First-principles data

Formula, Symmetry, Method, Result
GaMn2TiC2, P6_3/mmc, DFT-r2SCAN, colour CIELAB (L*) 78; colour CIELAB (a*) 0.00; colour CIELAB (b*) 2; colour CIELAB (C*) 2
CuDy2B8O16, P2_1/c, r²SCAN shifted to the HSE06 gap, refractive index at long wavelengths 1.66; electronic permittivity 2.76; refractive index at 589 nm 1.67; birefringence at long wavelengths 0.072; birefringence at 589 nm 0.077; Abbe number 81
InAu3Ag2, Pmmn, DFT-r2SCAN, energy of formation -0.1 eV/atom
Al3PdRhNiHf3, P-6, DFT-r2SCAN, field gradient Vzz (Hf) 10.7 ×10²¹ V/m²; field gradient's asymmetry (Hf) 0.12; quadrupole coupling size (Hf) 874 MHz; highest NQR line (Hf) 187 MHz; field gradient Vzz (Ni) 3.70 ×10²¹ V/m²; field gradient's asymmetry (Ni) 0.00
Y4SiBiSe2, P2/m, r²SCAN+rVV10, unscreened plasma energy of free electrons 3.59 eV; least unscreened plasma energy over polarisations 3.38 eV; lowest plasmon 0.92 eV; width of clear window above plasmon 0.03 eV; sunlight absorbed by an opaque piece 62 %; daylight through a 10 nm film 41 %
VO2, Pca2_1, r²SCAN+U, "electrons per atom (filled shells, V 3d) 2.9; band centre from the valence band top (filled shells, V 3d) -3.67 eV; electrons per atom (filled shells, O 2p) 4.9; band centre from the valence band top (filled shells, O 2p) -4.18 eV"
MoNb4Ti4, I4/mmm, DFT-r2SCAN, nearest neighbours (Ti–Mo) 2.70 Å; nearest neighbours (Nb–Nb) 2.79 Å
Zr4Sb2AsP, P-3m1, DFT-r2SCAN, quadrupole coupling size (As) 12.3 MHz; highest NQR line (As) 6.16 MHz; field gradient Vzz (P) 0.50 ×10²¹ V/m²; field gradient's asymmetry (P) 0.00